compound & method & remark & result \\
\hline
amorphous Ge28Ga19Se53 & r2SCAN+rVV10 & a learned potential made the glass; this method failed its lab check; its conductivities tend to be low & k$_{AF}$ (T = 600 K) 0.225 W/(m K) \\
glassy AlPBO$_{x}$ (Al:P:B = 65:24:11) & r2SCAN+rVV10 & a learned potential made the glass; this method failed its lab check; its conductivities tend to be low & k$_{AF}$ (T = 600 K) 1.21 W/(m K) \\
glassy Hf-Al-Si-O-N (cation ratio Hf:Al:Si = 68:17:15, N/(N+O) = 0.5) & r2SCAN+rVV10 & a learned potential made the glass; this method failed its lab check; its conductivities tend to be low & k$_{AF}$ (T = 100 K) 0.340 W/(m K); k$_{AF}$ (T = 150 K) 0.471 W/(m K); k$_{AF}$ (T = 200 K) 0.578 W/(m K); k$_{AF}$ (T = 250 K) 0.661 W/(m K); k$_{AF}$ (T = 400 K) 0.805 W/(m K); k$_{AF}$ (T = 500 K) 0.853 W/(m K) \\
amorphous In51Ge22Si14Zn13 oxide & r2SCAN+rVV10 & a learned potential made the glass; this method failed its lab check; its conductivities tend to be low & k$_{AF}$ (T = 100 K) 0.386 W/(m K); k$_{AF}$ (T = 150 K) 0.494 W/(m K); k$_{AF}$ (T = 200 K) 0.564 W/(m K); k$_{AF}$ (T = 250 K) 0.611 W/(m K); k$_{AF}$ (T = 400 K) 0.685 W/(m K); k$_{AF}$ (T = 500 K) 0.708 W/(m K) \\
glassy ZnSiSnO$_{x}$ (Zn:Si:Sn = 75:17:8) & r2SCAN+rVV10 & a learned potential made the glass; this method failed its lab check; its conductivities tend to be low & k$_{AF}$ (T = 100 K) 0.435 W/(m K); k$_{AF}$ (T = 150 K) 0.550 W/(m K); k$_{AF}$ (T = 200 K) 0.623 W/(m K); k$_{AF}$ (T = 250 K) 0.673 W/(m K); k$_{AF}$ (T = 400 K) 0.749 W/(m K); k$_{AF}$ (T = 500 K) 0.773 W/(m K) \\
glassy InGeTe (atomic ratio In:Ge:Te = 20:20:60) & r2SCAN+rVV10 & a learned potential made the glass; this method failed its lab check; its conductivities tend to be low & k$_{AF}$ (T = 100 K) 0.133 W/(m K); k$_{AF}$ (T = 150 K) 0.139 W/(m K); k$_{AF}$ (T = 200 K) 0.141 W/(m K); k$_{AF}$ (T = 250 K) 0.142 W/(m K); k$_{AF}$ (T = 400 K) 0.143 W/(m K); k$_{AF}$ (T = 500 K) 0.143 W/(m K) \\
amorphous Si88K12 oxide & r2SCAN+rVV10 & a learned potential made the glass; the cells have voids; this method failed its lab check; its conductivities tend to be low & k$_{AF}$ (T = 600 K) 0.991 W/(m K) \\
amorphous Zr54Hf38Ba8 oxynitride with 50% N & r2SCAN+rVV10 & a learned potential made the glass; this method failed its lab check; its conductivities tend to be low & k$_{AF}$ (T = 600 K) 0.935 W/(m K) \\